Calculated properties

crystal, system, theory, remark, tensile surface stress along the 7.11 Å in-plane lattice vector (compression negative) [N/m], "τ⊥ (surface stress normal to the 7.11 Å cell edge, tension positive) [N/m]", shear surface stress abs(f12) (axis 1 along the 7.11 Å lattice vector) [N/m]
a free-standing (111) film of 4 cation layers cut from polar orthorhombic (Pca21) HfO2, "polar axis c, with 4 H2O taken up on each face and 1 × (H⁺ taken off on the positive face and H⁺ added on the negative face) per 45 Å² cell", r²SCAN+rVV10, not checked against measurements, 0.74, 0.77, 0.03